DFT results

formula	symmetry	case	method	theoretical widest band gap in the vicinity of the Fermi level [eV]	theoretical energy gap between occupied and unoccupied states [eV]
rhombohedral In2CaAs2O7	R32	bismuth on the arsenic site (Bi_As), substituted fraction x = 1/6	HSE	4.001	4.001